First-principles data

compound	symmetry	case	functional	remark	result
SiO2 on GaN(1-100)	-	O atom (bonded to 2 Si at 1.62 Å with an angle of 142°; 4.8 Å from the defect's centre; 4.1 Å into the amorphous SiO2 from the interface) at an O vacancy (charge 0; 5.5 Å into the amorphous SiO2 from the interface) in a stack	PBEsol ΔSCF on HSE06 geometries	atoms' shifts narrowly missed their lab check; one small model of the interface	defect-induced shift in the O 1s binding energy of the same atom -0.03 eV; initial-state contribution to the O 1s core-level shift relative to the same atom without the defect -0.02 eV; final-state relaxation contribution to the O 1s BE shift vs. the same atom with no defect -0.01 eV
beta-Ga2O3	C2/m	In on Ga's site next to Zr on Ga's site, charge +1, on the Ga site with 6 O at 1.94 to 2.07 Å, atom: O with 2 Ga at 1.88 to 2.12 Å, 1 Zr at 2.13 Å and 1 In at 2.23 Å, 2.1 Å from the defect	HSE06 ΔSCF on r2SCAN geometries	such values missed their lab check	O 1s BE shift referenced to the same crystallographic site in the pristine host 0.40 eV; O 1s core-level shift with respect to the site-averaged pristine bulk value 0.50 eV
zircon-type hafnium silicate	-	vacancy–silicon complex (V_O–Si_Hf), charge +2, atom: O with 2 Si at 1.66 to 1.76 Å and 1 Hf at 2.32 Å, 4.3 Å from the defect	r2SCAN ΔSCF	such values missed their lab check	O 1s core-level shift relative to the perfect crystal 1.60 eV; initial-state O 1s binding-energy shift with respect to the pristine crystal 1.41 eV; final-state contribution to the O 1s core-level shift relative to the perfect crystal 0.19 eV
amorphous In-Ga-Zn-O (In:Ga:Zn = 2:3:1)	-	O atom (neighbours Ga at 1.82 Å (which has 4 O), Ga at 1.82 Å (4 O), Zn at 2.15 Å (5 O); 2.85 Å from the defect) at interstitial H (charge -1; as H on metal; nearest metals In at 1.8 Å, In at 2.1 Å, Ga at 2.7 Å, Ga at 2.8 Å and In at 3.2 Å)	LAK ΔSCF on r2SCAN geometries	not checked against measurements; a learned potential made the glass; the structure isn't a minimum in HSE06; usually not the lowest form at this charge; includes a lasting rearrangement of the glass; without the cell's charged background, about 0.2 eV higher per unit of positive charge	O 1s XPS binding energy shift vs. the mean over O atoms in the defect-free film 0.12 eV